Calculated properties

Q: What does DFT (r2SCAN) give for K2Zn2O3 in P21/c, monoclinic?
A: The formation energy is -1.55 eV/atom.

Q: What does DFT (r2SCAN) give for NaSr5GdMg5O12 in P21/m?
A: The formation energy is -2.87 eV/atom.